DFT results

[r²SCAN+U] rhombohedral CoSnO₃ in R-3, temp. 600 K: lattice thermal conductivity along the a axis = 5.3 W/m-K, LTC along the b-axis = 5.3 W/m-K, κL along c = 4.7 W/m-K
[r²SCAN+rVV10] orthorhombic K₂LiTiAs₂ in Ibam, temp. 300 K: κ_lat = 3.4 W/m-K, κ_lat without phonon-isotope scattering = 3.5 W/m-K, lattice thermal conductivity at a grain size of 100 nm = 2.6 W/m-K, lattice thermal diffusivity = 2.2 mm²/s, isochoric heat capacity per unit volume = 1.54 MJ/(m³ K), Cv-weighted anharmonic phonon linewidth as % of frequency = 1.2